First-principles data

compound; symmetry; case; functional; remark; static dielectric constant ε_0; lab value
MgRbH2F; P4/mmm, No. 123; +2.25% axial strain in the [110] direction; PBEsol+D4; -; 8.8; -
rhombohedral silver fulminate (AgNCO); -; -; PBEsol; -; 6.8; -
La2O3; Pnma; -; r2SCAN+D3(BJ)-ATM; -; 37.1; La2O3 (hexagonal, P-3m1): static permittivity 30
BeRbAs; P-6m2, No. 187; -; PBEsol; doubtful; 9.9; -
orthorhombic perovskite NbKO3; -; [001], [100] shear strain component = +1.12%; r2SCAN; -; 65.4; unstrained NbKO3 (Amm2): static permittivity 1000 (component associated with r42)
RbBeCl3; Cmc21; +2.4% uniaxial strain along [001]; r2SCAN+D3(BJ); -; 5.3; -
Cs2Mg2PAs; P4mm; -; PBEsol; doubtful; 12.1; -
OsRb2O2F4; C2/m, No. 12; [010], [100] shear strain component = +1.5%; r2SCAN; -; 7.3; -
SnCaKRbO4; P2/m, No. 10; +1.5% (001) biaxial strain; r2SCAN; -; 11.4; -
Ca2Al3GaTe8; Pm; -; PBEsol; doubtful; 14.8; -
MgCs2I3Br; Immm, No. 71; -; PBEsol; -; 8.4; -
Sr2Hf3O8; C2/m; at 4.5 GPa; PBEsol; -; 13.8; -
Mg2NaKSi4O10F2; C2/m, No. 12; -; r2SCAN; -; 6.2; -
Ca3SiO5; P-43m; -; r2SCAN; -; 10.3; -
GaInO3 II; -; [0001], [11-20] shear strain component = +0.75%; PBEsol; -; 12.8; -
GaLi2BS4; I-4, No. 82; -; PBEsol; -; 8.0; -
InTl2Cs3O6; C2/m, No. 12; -; r2SCAN+D4; -; 15.1; -
ScYNa2Te4; P2/m, No. 10; -; PBEsol; doubtful; 17.9; -
cubic BAs; F-43m, No. 216; P = 6 GPa; AM05; -; 9.8; -
AuAg2RbS2; C2/m, No. 12; +0.8% (010) biaxial strain; PBEsol; -; 9.1; -
ZrSnSiGeO7; P1, No. 1; -; PBEsol; -; 21.1; -
CdZn4Se4Te; Cm; on the lattice of MgZn4Se4Te; PBEsol; doubtful; 10.8; -
Ca4AsP11; P1, No. 1; -; PBEsol; doubtful; 22.0; -
AlZn2AuTe4; I-42m, No. 121; in the unit cell of AgZn2AlTe4; r2SCAN; doubtful; 12.0; -
BeTe; F-43m, No. 216; -; LDA; -; 8.4; -
Zn3CdSeTe3; Amm2, No. 38; -0.5% (010) biaxial strain; r2SCAN; -; 10.4; -
SrH2CaO2BrCl; Cm, No. 8; -; r2SCAN; -; 7.0; -
SnNa2TeO6; R3, No. 146; -; r2SCAN; -; 7.4; -
Be3MgS2Se2; R3m; -; PBEsol; -; 8.2; -
CsBeBr3; C2/m; -; PBEsol; -; 6.0; -
Cd2YAsO6; R3, No. 146; -; r2SCAN+D3(BJ); -; 20.2; -
Hf3Sr2S8; C2/m, No. 12; P = 6 GPa; r2SCAN; -; 16.1; -